Computed values

Q: What does r2SCAN give for Ca2HfPt4Ge3 (space group P-4m2, no. 115)?
A: The size of the Hf NMR quadrupolar coupling C_Q is 361 MHz and the max. NQR freq. (Hf) is 77.3 MHz.

Q: What does r2SCAN+rVV10 give for BaAuP (space group P213)?
A: The size of the Au NMR quadrupolar coupling C_Q is 796 MHz and the max. NQR freq. (Au) is 398 MHz.

Q: What does r2SCAN give for ZrIr4Zn2Ga (space group P4/mmm, no. 123)?
A: The size of the Zr NMR quadrupolar coupling C_Q is 0.401 MHz, the max. NQR freq. (Zr) is 0.120 MHz, the EFG tensor eigenvalue V_zz for Ir is 4.16 ×10²¹ V/m² and the EFG asymmetry parameter η at the Ir site is 0.46.

Q: What does r2SCAN give for Zr3NiRhIrAl3 (space group P-6, no. 174)?
A: The size of the Ir NMR quadrupolar coupling C_Q is 892 MHz and the max. NQR freq. (Ir) is 446 MHz.

Task: estimate the r2SCAN+rVV10 result for Ca3HgBr8 (space group R-3m, no. 166).
Answer: size of the Hg NMR quadrupolar coupling C_Q 23.9 MHz and max. NQR freq. (Hg) 12.0 MHz

Task: estimate the r2SCAN result for Ti12Nb6Ir (space group R-3, no. 148).
Answer: size of the Ir NMR quadrupolar coupling C_Q 63.1 MHz and max. NQR freq. (Ir) 31.6 MHz

Task: estimate the r2SCAN result for Sr2Pd3AuZn4 (space group P-4m2, no. 115).
Answer: size of the Au NMR quadrupolar coupling C_Q 286 MHz and max. NQR freq. (Au) 143 MHz

Q: What does r2SCAN+rVV10 give for Cs2AuO2 (space group I4/mmm, no. 139)?
A: The size of the Au NMR quadrupolar coupling C_Q is 818 MHz, the max. NQR freq. (Au) is 436 MHz, the EFG tensor eigenvalue V_zz for O is -11.2 ×10²¹ V/m², the EFG asymmetry parameter η at the O site is 0.12, the size of the O NMR quadrupolar coupling C_Q is 6.91 MHz and the max. NQR freq. (O) is 2.07 MHz.

Q: What does r2SCAN give for MgAuZn (space group P63/mmc, no. 194)?
A: The size of the Au NMR quadrupolar coupling C_Q is 264 MHz and the max. NQR freq. (Au) is 132 MHz.

Q: What does r2SCAN+rVV10 give for NaHgAs (space group Fddd, no. 70)?
A: The size of the Hg NMR quadrupolar coupling C_Q is 681 MHz and the max. NQR freq. (Hg) is 344 MHz.

Q: What does r2SCAN give for Ca2Ir2Si2B (space group C2/m, no. 12)?
A: The size of the Ir NMR quadrupolar coupling C_Q is 124 MHz and the max. NQR freq. (Ir) is 70.7 MHz.

Q: What does r2SCAN+rVV10 give for CsEuHgTe3 (space group Cmcm, no. 63)?
A: The size of the Eu NMR quadrupolar coupling C_Q is 45.4 MHz, the max. NQR freq. (Eu) is 12.3 MHz, the EFG tensor eigenvalue V_zz for Hg is -14.0 ×10²¹ V/m², the EFG asymmetry parameter η at the Hg site is 0.49, the size of the Hg NMR quadrupolar coupling C_Q is 131 MHz and the max. NQR freq. (Hg) is 68.2 MHz.

Q: What does r2SCAN give for Yb2ZnOsO6 (space group C2/m, no. 12)?
A: The size of the Os NMR quadrupolar coupling C_Q is 86.5 MHz and the max. NQR freq. (Os) is 49.3 MHz.

Q: What does r2SCAN give for Li4TiIrO6 (space group C2, no. 5)?
A: The size of the Ir NMR quadrupolar coupling C_Q is 482 MHz and the max. NQR freq. (Ir) is 242 MHz.

Q: What does r2SCAN give for CoPdAu (space group P4/nmm, no. 129)?
A: The size of the Au NMR quadrupolar coupling C_Q is 10.8 MHz and the max. NQR freq. (Au) is 5.42 MHz.

Q: What does r2SCAN give for KAu(SO4)2 (space group C2/c, no. 15)?
A: The size of the Au NMR quadrupolar coupling C_Q is 69.7 MHz and the max. NQR freq. (Au) is 35.5 MHz.